First-principles data

tetragonal Sn4In2NiSr2 [I4/mmm]; r²SCAN; orbital-resolved DOS at E_F for Sr 4d (eV⁻¹ per Sr atom): 0.32; orbital-resolved DOS at E_F for Ni 3d (eV⁻¹ per Ni atom): 0.58; orbital-resolved DOS at E_F for In 5s (eV⁻¹ per In atom): 0.099; orbital-resolved DOS at E_F for In 5p (eV⁻¹ per In atom): 0.23; orbital-resolved DOS at E_F for Sn 5s (eV⁻¹ per Sn atom): 0.079; orbital-resolved DOS at E_F for Sn 5p (eV⁻¹ per Sn atom): 0.38
tetragonal Co2GdBaO5 [P4/mmm]; r²SCAN+U; orbital-resolved DOS at E_F for Ba 5d (eV⁻¹ per Ba atom): 0.004; orbital-resolved DOS at E_F for Gd 5d (eV⁻¹ per Gd atom): 0.008; orbital-resolved DOS at E_F for Gd 4f (eV⁻¹ per Gd atom): 0.006; orbital-resolved DOS at E_F for Co 3d (eV⁻¹ per Co atom): 0.18; orbital-resolved DOS at E_F for O 2p (eV⁻¹ per O atom): 0.099
tetragonal SnGa2Ta5 [I4/mcm]; r²SCAN; orbital-resolved DOS at E_F for Ta 5d (eV⁻¹ per Ta atom): 0.59; orbital-resolved DOS at E_F for Ga 4s (eV⁻¹ per Ga atom): 0.010; orbital-resolved DOS at E_F for Ga 4p (eV⁻¹ per Ga atom): 0.12; orbital-resolved DOS at E_F for Sn 5s (eV⁻¹ per Sn atom): 0.011; orbital-resolved DOS at E_F for Sn 5p (eV⁻¹ per Sn atom): 0.077
tetragonal Rh2LaGe2 [P4/nmm]; r²SCAN; orbital-resolved DOS at E_F for La 5d (eV⁻¹ per La atom): 0.72; orbital-resolved DOS at E_F for La 4f (eV⁻¹ per La atom): 0.086; orbital-resolved DOS at E_F for Rh 4d (eV⁻¹ per Rh atom): 0.49; orbital-resolved DOS at E_F for Ge 4s (eV⁻¹ per Ge atom): 0.047; orbital-resolved DOS at E_F for Ge 4p (eV⁻¹ per Ge atom): 0.41